First-principles data

Sn$_4$AuIn$_4$Cu (space group C2), +1.5% isotropic strain within the (001) plane / DFT-PBEsol / longest Au–neighbour distance in the first coordination sphere: 2.919 Å / lattice strain Δd/d$_0$ of the (001) planes: -1.271 %
Sn$_2$Au$_2$CuMn$_3$ (space group Amm2), uniaxial [100] strain of +1% / DFT-PBE / longest Au–neighbour distance in the first coordination sphere: 3.071 Å / mean lateral strain ε$_{lat}$: -0.272 %
AuIn4 (space group C2/m), +1% biaxial strain in the (100) plane / DFT-PBEsol / longest Au–neighbour distance in the first coordination sphere: 2.814 Å / lattice strain Δd/d$_0$ of the (100) planes: -1.055 %
Sn$_2$AuSb$_2$ (space group Aea2) / DFT-PBEsol / longest Au–neighbour distance in the first coordination sphere: 2.937 Å
Au$_2$P$_3$ (space group C2/m), uniaxial [010] strain of -1.6% / DFT-PBEsol / longest Au–neighbour distance in the first coordination sphere: 2.344 Å / mean lateral strain ε$_{lat}$: 0.684 %
AuInSn3 (space group Cc), +1% biaxial strain in the (100) plane / DFT-PBE / longest Au–neighbour distance in the first coordination sphere: 2.963 Å / lattice strain Δd/d$_0$ of the (100) planes: -1.369 %
ε-Sn$_2$Au, +0.75% isotropic strain within the (001) plane / DFT-PBE / longest Au–neighbour distance in the first coordination sphere: 2.888 Å / lattice strain Δd/d$_0$ of the (001) planes: -0.851 %